DFT results

GW (G0W0 from PBE) predicts that Al3YN4 [Pm, No. 6] (same cell size and shape as InAl3N4) has a calculated E_g^dir of 4.575 eV.
GGA-PBEsol predicts that ordered Rb0.5Li0.5TaO3 [P4/mmm, No. 123] has a cell volume per atom of 13 A^3/atom.
PET-OMat-S (machine-learned potential) gives ordered InP0.25As0.25Sb0.5 [P1, No. 1] (remark: without LO-TO splitting) a top zone-centre optical mode of 279 1/cm.
GGA-PBEsol gives Sn3Lu5 [P63/mcm, No. 193] a bulk modulus B_0 of 74 GPa.